First-principles data

DFT (r2SCAN) predicts that the (001) surface of TaW2Os [P4/nmm] (slab: large) has an adsorption energy of H2O calculated with the r²SCAN functional of -0.78 eV, an adsorption energy of NH3 calculated with the r²SCAN functional of -1.27 eV and a r2SCAN adsorption energy difference (H2O minus NH3) of 0.49 eV.
DD-r2SCANH with spin-orbit coupling gives Rb2Y3BO4N2 [R-3m, no. 166] a computed E_g of 5.23 eV.
DFT (r2SCAN) predicts that Ba3NTe [Pm-3m] has a computed E_g of 0.00 eV.
DFT (r2SCAN) predicts that the (210) surface of HfZr2Ni2 [P4/mbm] (no spin) has a γ_surf of 1.98 J m⁻².